formula & symmetry & theory & remark & average volume per atom [Å³/atom] \\
\hline
LiOsF$_6$ (lithium osmium fluoride) & R$\bar{3}$ & HSE06 & doubtful: two programs disagree under PBEsol & 13.7 \\
MgAg2SiOSe3 & Cm & HSE06 & - & 21.9 \\